First-principles data

Task: estimate the HSE06 result for an adatom of H on the Se face on free-standing monolayer MoSSe (Janus 2H) (remark: the same atoms are lower as another defect; such sites, shapes and spins missed their lab check).
Answer: total magnetic moment (spin only) in charge state +1 0.0 μ_B, minimum H–Se distance for defect charge +1 1.72 Å, elevation of the hydrogen atom above the sheet's outer plane of atoms with charge +1 0.13 Å, Bader charge of the H atom in charge state +1 -0.04 e, total magnetic moment (spin only) in charge state 0 1 μ_B and minimum H–Se distance for defect charge 0 1.53 Å